Experimentally, MgSe (rock salt, Fm-3m) has a density of 4.2 g/cm³.
Q: What does HSE give for zinc-blende MgSe?
A: The a-axis length is 5.954 Å, the theoretical density is 3.251 g/cm3, the avg. NN distance rNN is 2.578 Å and the avg. distance from Mg to its 4 NNs is 2.578 Å.

Q: What does PET-MAD-S 1.6 (machine-learned potential) give for the (100) surface of GaAl4PSb4 (space group Imm2) (8.5 Å film)?
A: The γ_surf is 0.63 J/m2.

Q: What does GGA-PBEsol give for the (100) face of Cs2ReFBr5 (space group I4mm) (14.9 Å thick film) (remark: not the ground state)?
A: The computed band gap is 0.60 eV.

Q: What does LDA give for the (100) face of KAgInCl6 (space group C2) (6.9 Å thick film)?
A: The electronic DOS in a window of about ±0.2 eV centered on the Fermi energy is 0.609 states/eV per atom.